Calculated properties

At the RPA@PBEsol on r²SCAN+rVV10 geometries level, a bilayer of WSSe (S-W-Se from the bottom) on MoSe2 in AbA CaC stacking (sites lettered from the bottom, anions in capitals, strained to a common lattice) (remark: not checked against measurements; sensitive to the layer spacing, which this method didn't relax) shows a stacking energy relative to AbA BcB of 4.31 meV per unit cell.